Simulation summary

## Si2N2O (Cmc21), C on N's site next to N on O's site, in its lowest form at each charge
DD-r2SCAN results
remark: the supercell may bias an open shell's anisotropy; not checked against measurements
change in formation energy per unit tensile biaxial strain in the (001) plane for charge state +1 with the Fermi level at the valence band maximum: 143 meV/%
formation energy strain slope, uniaxial tension ∥ [100], q = +1, E_F − E_VBM = 0: 140 meV/%

## beta-Si3N4 (P63/m), Al on Si's site next to C on Si's site, in its lowest form at each charge
r2SCAN results
remark: the pair may not be bound; the supercell may bias an open shell's anisotropy; not checked against measurements
change in formation energy per unit tensile biaxial strain in the (001) plane for charge state -2 with the Fermi level at the valence band maximum: 122 meV/%
strain sensitivity of the defect formation energy under [100] uniaxial tensile stress, signed minimum over orientations (q = -2, Fermi level at VBM): 0 meV/%
maximum strain derivative of the defect formation energy over orientations, uniaxial tension along [100], charge state -2, Fermi level at the VBM: 76 meV/%

## cubic yttria, Ge–F defect pair (Ge_Y–F_O), lowest-energy structure taken separately for each charge
r2SCAN results
remark: the supercell may bias an open shell's anisotropy; not checked against measurements
minimum dE_f/dε over defect orientations for biaxial tensile strain in the (001) plane, q = -1, E_F at the VBM: -92 meV/%
max. slope of formation energy vs. (001) biaxial tensile strain across orientational variants of the defect, q = -1, E_F = VBM: -38 meV/%
strain sensitivity of the defect formation energy under [110] uniaxial tensile stress, signed minimum over orientations (q = -1, Fermi level at VBM): -57 meV/%
maximum strain derivative of the defect formation energy over orientations, uniaxial tension along [110], charge state -1, Fermi level at the VBM: 20 meV/%

## monoclinic gallium(III) oxide, Sn–Li defect pair (Sn_Ga–Li_Ga), lowest-energy structure taken separately for each charge
HSE06 results
remark: the supercell may bias an open shell's anisotropy; not checked against measurements
change in formation energy per unit tensile biaxial strain in the (001) plane for charge state +1 with the Fermi level at the valence band maximum: -192 meV/%
formation energy strain slope, uniaxial tension ∥ [100], q = +1, E_F − E_VBM = 0: -88 meV/%

## alpha-quartz SiO2 (P3221), Ga on Si's site next to interstitial Li, in its lowest form at each charge
HSEsol results
remark: the supercell may bias an open shell's anisotropy; not checked against measurements
change in formation energy per unit tensile biaxial strain in the (001) plane for charge state +1 with the Fermi level at the valence band maximum: -56 meV/%
strain sensitivity of the defect formation energy under [100] uniaxial tensile stress, signed minimum over orientations (q = +1, Fermi level at VBM): -38 meV/%
maximum strain derivative of the defect formation energy over orientations, uniaxial tension along [100], charge state +1, Fermi level at the VBM: -5 meV/%

## m-hafnia, Nb–Al defect pair (Nb_Hf–Al_Hf), lowest-energy structure taken separately for each charge
DD-r2SCAN results
remark: the pair may not be bound; the supercell may bias an open shell's anisotropy; not checked against measurements
change in formation energy per unit tensile biaxial strain in the (001) plane for charge state -2 with the Fermi level at the valence band maximum: 102 meV/%
formation energy strain slope, uniaxial tension ∥ [100], q = -2, E_F − E_VBM = 0: -94 meV/%

## theta-aluminum oxide (#12), Mg–Mg defect pair (Mg_Al–Mg_Al), lowest-energy structure taken separately for each charge
HSEsol results
remark: the pair may not be bound; the supercell may bias an open shell's anisotropy; not checked against measurements
change in formation energy per unit tensile biaxial strain in the (001) plane for charge state -1 with the Fermi level at the valence band maximum: -243 meV/%
formation energy strain slope, uniaxial tension ∥ [100], q = -1, E_F − E_VBM = 0: -47 meV/%